Calculated properties

r2SCAN+rVV10 gives the band of the symmetric C-H stretch of CH3 bonded to Si (3 modes per cell) at the reacting site before the step O-SiMe3* + SiH(NMe2)3 → O-SiH(NMe2)2* + SiMe3(NMe2) (earlier: SiMe3(NMe2) binds at O-H and loses NMe2 as HNMe2) on OH-terminated α-cristobalite SiO₂(101) with 4.9 single Si-OH groups per nm² (computational cell 1.6 nm² in area) (remark: such values missed their lab check in r2SCAN+rVV10) a harmonic wavenumber (intensity-weighted mean) of 3008 cm-1, an anharmonic wavenumber (Morse estimate) of 2882 cm-1 and a harmonic wavenumber with D in place of H of 2162 cm-1.